First-principles data

Cl-terminated Si(001)-(2×1), reaction SiH4(g) + Cl* → SiH3* + HCl(g) (exchange with a surface group; the two bonds swap partners) at a surface Si atom, 2.36 nm² cell
functional: ωB97M-V//r²SCAN+rVV10
remark: not checked against measurements
energy of adsorption before reaction, with negative values for bound states: -0.13 eV

non-crystalline SiO$_2$ with free OH at an areal density of 1.4 nm⁻², etch step (*O)3Si(OH) + HCl(g) → (*O)2SiCl(OH) + *OH (HCl breaking the Si-O back bond), at the Si that starts bonded to O at 1.62, O at 1.64, O at 1.64 and O at 1.66 Å, whose 1.66 Å bond breaks, 1.45 nm² cell
functional: rev-vdW-DF2//r²SCAN+rVV10
remark: not checked against measurements; one patch of a glass that a learned potential made; one site of one small amorphous model; the surface is metastable, as it has a lower form
energy change on adsorption of the intact reactant (negative if bound): -0.47 eV